Within DFT (PBEsol), Nb2Mo3 (C2/m) (-1% uniaxial strain parallel to [100]) is found to have a D(E) averaged from about 0.2 eV below to about 0.2 eV above E_F of 0.535 states/eV per atom, a strain energy per atom of 1.062 meV per atom and an axial stress under uniaxial loading (tensile positive) of -2.301 GPa.